* diamond-cubic Ge, In-vacancy complex, at the measured lattice, charge -2, spin 1/2, about C2h symmetry, nucleus: Ge with 4 Ge at 2.44 to 2.45 Å, 4.13 Å from the atom with the most spin, mean of 4 alike, the higher in isotropic coupling's size of 2 such: HSE06 (remark: probably depends on the cell's size; sensitive to the k-mesh; the isotropic part lacks core polarization) isotropic ⁷³Ge hyperfine constant -3.08 MHz, ⁷³Ge anisotropic hf coupling A_aniso (A∥ = A_iso + 2A_aniso) -0.94 MHz
* α-quartz GeO2, complex formed by a F atom occupying an O lattice site and an O vacancy, charge 0, spin 1/2, about C1 symmetry, nucleus: Ge with 2 O at 1.78 to 1.79 Å, 2.77 Å from the atom with the most spin: HSE06 (remark: this charge is never the stable one; the isotropic part lacks core polarization) isotropic ⁷³Ge hyperfine constant -481 MHz, ⁷³Ge anisotropic hf coupling A_aniso (A∥ = A_iso + 2A_aniso) -12.1 MHz